Simulation summary

compound & symmetry & method & remark & computed band gap E$_g$ [eV] \\
\hline
CoCuGa$_2$Ni & P3m1, no. 156 & HSE12s+SOC & doubtful: the cell isn't fully relaxed & 0.0 \\